HSE run on Sc adsorbed on free-standing single-layer 2H-WS₂ (remark: such sites, shapes and spins missed their lab check) finished: elevation of the scandium atom above the sheet's outer plane of atoms with charge +1 = 1.72 angstrom, Bader partial charge on the Sc atom, cell charge +1 = 1.27 e, spin magnetic moment per supercell, charge state 0 = 3 Bohr magnetons, minimum Sc–S distance for defect charge 0 = 2.53 angstrom, elevation of the scandium atom above the sheet's outer plane of atoms with charge 0 = 1.76 angstrom, Bader partial charge on the Sc atom, cell charge 0 = 1.04 e